Simulation summary

LDA predicts that a neutral O vacancy (next to 1 Si) in Zr2GeSiO8 in I-4 (24-atom cell, from the pure elements) (remark: doubtful: it includes the strain energy of another functional's geometry) has a defect formation energy of 6.41 eV.
r²SCAN gives the (100) face of CeAgSb$_{2}$ in No. 129 (slab thickness = 8.7 Å) (remark: doubtful: it includes the strain energy of another functional's geometry) a surface energy of 0.98 J/m².
MACE-MPA-0+D3(BJ) (machine-learned potential) predicts that In$_{3}$Al$_{3}$Sb$_{3}$PAs$_{2}$ in No. 8 has an energy of formation of -0.16 eV per atom.
r²SCAN gives the (010) face of In$_{3}$Al$_{2}$P$_{2}$As$_{3}$ in No. 8 (slab thickness = 4.1 Å) an electron affinity of 3.55 eV.
r²SCAN predicts that W2TiSnS8 in C2/m has a mean distance from Sn to its 6 nearest neighbours of 2.632 Å and a mean distance from Ti to its 6 nearest neighbours of 2.438 Å.
PBE predicts that the (010) face of ordered Sc$_{0.5}$In$_{0.5}$N in No. 65 (slab thickness = 4.6 Å) has a surface energy of 0.89 J/m².
PBE gives the (100) face of tetragonal molybdenum dioxide (slab thickness = 7.0 Å) a work function of 4.69 eV. Experimentally, MoO2 (P21/c) has a work function of 5.9 eV (photoemission spectroscopy).
r2SCAN+D3(BJ)-ATM gives the neutral O self-interstitial in hexagonal germania (cell size N$_{atoms}$ = 27) a calculated widest gap near the Fermi level of 3.305 eV and a calculated gap between filled and empty levels of 3.305 eV. As measured, undoped GeO2 (hexagonal, quartz type, P3121) has a band gap of 6.6 eV.
PBE+D3 gives a substitutional Bi impurity at the Se site in a sheet of ordered AlTe$_{0.5}$Se$_{0.5}$ (substitution level 1/12) (remark: doubtful) an electron affinity of 4.89 eV.
LDA predicts that the (100) face of ordered PdSn$_{0.5}$Ge$_{0.5}$ in No. 31 (slab thickness = 3.6 Å) has a work function of 4.65 eV.
PBE+D3(BJ) predicts that Bi2InSb3Te9 in Cm has an energy of formation of -0.18 eV per atom.
PBE+D3(BJ) gives the (11-20) surface of LiBiO3 in R-3c (10.8 Å film) (remark: doubtful: it includes the strain energy of another functional's geometry) a surface energy of 1.39 J/m².
rev-vdW-DF2 gives a substitutional vanadium impurity at the Zr site in ZrPtS$_{2}$Se$_{2}$ in No. 156 (substitution level 1/4) a density of states within about 0.4 eV of the Fermi level of 0.261 states/eV per atom, a spin polarisation near the Fermi level of 49.04 %, a net spin moment of the cell of 1.205 μB and a largest spin moment on one atom of 1.268 μB.
HSE06@PBE gives BiInSe2Te in R3m a calculated smallest direct gap of 1.305 eV.
PBEsol predicts that Ir substituting for Pd in Pd in Fm-3m (1 in 27) (remark: doubtful: the average over energy may be far from the value at the Fermi level itself, and can even change the other way) has a density of states within about 0.4 eV of the Fermi level of 1.572 states/eV per atom.
r²SCAN gives a neutral O vacancy in a sheet of H2CdO2 (35-atom cell) (remark: doubtful) an electron affinity of 1.40 eV.